Computed values

WGa2 in Cmcm
functional: HSE12s
lowest optical phonon frequency at Γ (imaginary shown as negative): 104.7 cm-1

Ba2LaNbO6 in C2/m
functional: AM05
lowest optical phonon frequency at Γ (imaginary shown as negative): 62.48 cm-1

GdVO4 in P4/nbm, -3% strain along [110], no Poisson relaxation
functional: MACE-MPA-0+D3(BJ) (machine-learned potential)
lowest optical phonon frequency at Γ (imaginary shown as negative): 51.48 cm-1

InGa5Sb6 in R3
functional: PBEsol
lowest optical phonon frequency at Γ (imaginary shown as negative): 34.69 cm-1

Sn4S7Se in Cm
functional: r²SCAN+D3(BJ)
lowest optical phonon frequency at Γ (imaginary shown as negative): 24.68 cm-1

BeGaAlTe4 in I-4, (001) in-plane biaxial strain of +1.6%
functional: HISS+SOC
lowest optical phonon frequency at Γ (imaginary shown as negative): 75.80 cm-1

Te2O3F2 in P-1
functional: r²SCAN+D3(BJ)
lowest optical phonon frequency at Γ (imaginary shown as negative): 77.02 cm-1

BaIn2 in P6/mmm
functional: PET-OMat-S (machine-learned potential)
lowest optical phonon frequency at Γ (imaginary shown as negative): -31.42 cm-1

Cu2InGaTe2Se2 in P1
functional: r2SCAN
lowest optical phonon frequency at Γ (imaginary shown as negative): 58.21 cm-1

SrCa2S3 in P-3m1
functional: LDA
lowest optical phonon frequency at Γ (imaginary shown as negative): 111.1 cm-1

BaPAs in P2_1/m
functional: HSE06
lowest optical phonon frequency at Γ (imaginary shown as negative): 67.22 cm-1

TiPt2S6 in C2/m
functional: r²SCAN+D3(BJ)
lowest optical phonon frequency at Γ (imaginary shown as negative): -130.5 cm-1